DFT results

Task: estimate the rev-vdW-DF2 result for ZnCd2SnO5 (P3m1).
Answer: volume 13 Å³ per atom

Task: estimate the GGA-PBE result for LuScAl2O6 (#121).
Answer: hole mass (harmonic mean over directions) 1.128 m_e

Task: estimate the GGA-PBE result for InGa3Al2N6 (#8).
Answer: volume 12 Å³ per atom

Q: What does PET-OMat-S (machine-learned potential) give for NiIn4AuSn4 (#5)?
A: The energy of formation is -0.1 eV per atom.